formula & space group & theory & result \\
\hline
Y$_3$Pd$_3$Al & Cmcm & DFT (r2SCAN) & unscreened intraband plasma energy 3.16 eV; minimum Drude plasma frequency over polarization directions 2.00 eV; lowest plasmon excitation energy 12.21 eV; Q$_{LSP}$ (−ε′/ε″) at 633 nm 0.73; solar absorptance of an opaque sample 36 %; luminous transmittance of a 10 nm thick film 40 % \\
BaIn$_3$Sn & Imm2 & DFT (r2SCAN) & unscreened intraband plasma energy 4.46 eV; minimum Drude plasma frequency over polarization directions 1.76 eV; lowest plasmon excitation energy 10.61 eV; Q$_{LSP}$ (−ε′/ε″) at 633 nm 0.02; solar absorptance of an opaque sample 38 %; luminous transmittance of a 10 nm thick film 17 % \\
TiW & I4/mmm & DFT (r2SCAN) & unscreened intraband plasma energy 4.98 eV; minimum Drude plasma frequency over polarization directions 3.89 eV; Q$_{LSP}$ (−ε′/ε″) at 633 nm 0.12; solar absorptance of an opaque sample 37 %; luminous transmittance of a 10 nm thick film 25 %; mean imaginary part of the interband dielectric function from 800 to 2500 nm 52 \\
GdAuIn & P-62m & DFT (r2SCAN) & unscreened intraband plasma energy 2.70 eV; minimum Drude plasma frequency over polarization directions 1.57 eV; lowest plasmon excitation energy 12.94 eV; solar absorptance of an opaque sample 43 %; luminous transmittance of a 10 nm thick film 25 %; width of the energy range where the principal components of Re ε differ in sign 0.20 eV \\
SrMg$_2$Ag$_3$ & Cmcm & DFT (r2SCAN) & unscreened intraband plasma energy 4.46 eV; minimum Drude plasma frequency over polarization directions 3.84 eV; lowest plasmon excitation energy 8.03 eV; Q$_{LSP}$ (−ε′/ε″) at 633 nm 1.7; solar absorptance of an opaque sample 22 %; luminous transmittance of a 10 nm thick film 39 % \\
Y$_5$Zn$_4$In & P4/mmm & DFT (r2SCAN) & unscreened intraband plasma energy 3.52 eV; minimum Drude plasma frequency over polarization directions 2.59 eV; lowest plasmon excitation energy 12.64 eV; solar absorptance of an opaque sample 46 %; luminous transmittance of a 10 nm thick film 24 %; width of the energy range where the principal components of Re ε differ in sign 0.00 eV \\
MnFeZnN & R3m & DFT (r2SCAN) & unscreened intraband plasma energy 2.81 eV; lowest plasmon excitation energy 12.23 eV; Q$_{LSP}$ (−ε′/ε″) at 633 nm 0.02; solar absorptance of an opaque sample 44 %; luminous transmittance of a 10 nm thick film 27 %; mean imaginary part of the interband dielectric function from 800 to 2500 nm 39 \\
Ca$_2$MgAg & Amm2 & DFT (r2SCAN) & unscreened intraband plasma energy 4.94 eV; minimum Drude plasma frequency over polarization directions 4.53 eV; lowest plasmon excitation energy 9.51 eV; Q$_{LSP}$ (−ε′/ε″) at 633 nm 2.3; solar absorptance of an opaque sample 20 %; luminous transmittance of a 10 nm thick film 54 % \\
anti-Th3P4-type Nd$_4$Sb$_3$ & - & r2SCAN+rVV10 & unscreened intraband plasma energy 2.29 eV; lowest plasmon excitation energy 14.44 eV; solar absorptance of an opaque sample 55 %; luminous transmittance of a 10 nm thick film 43 %; mean imaginary part of the interband dielectric function from 800 to 2500 nm 19 \\
Y3Rh4Zn & P4/mmm & DFT (r2SCAN) & unscreened intraband plasma energy 4.53 eV; minimum Drude plasma frequency over polarization directions 4.46 eV; lowest plasmon excitation energy 11.12 eV; Q$_{LSP}$ (−ε′/ε″) at 633 nm 0.34; solar absorptance of an opaque sample 42 %; luminous transmittance of a 10 nm thick film 39 % \\
Ru$_3$IrGa$_4$ & Pmmm & DFT (r2SCAN) & unscreened intraband plasma energy 6.45 eV; minimum Drude plasma frequency over polarization directions 5.88 eV; lowest plasmon excitation energy 19.71 eV; solar absorptance of an opaque sample 39 %; luminous transmittance of a 10 nm thick film 41 %; width of the energy range where the principal components of Re ε differ in sign 0.00 eV \\
Ca$_6$Pd$_5$In & Immm & DFT (r2SCAN) & unscreened intraband plasma energy 4.18 eV; minimum Drude plasma frequency over polarization directions 4.02 eV; lowest plasmon excitation energy 10.08 eV; Q$_{LSP}$ (−ε′/ε″) at 633 nm 1.4; solar absorptance of an opaque sample 30 %; luminous transmittance of a 10 nm thick film 48 % \\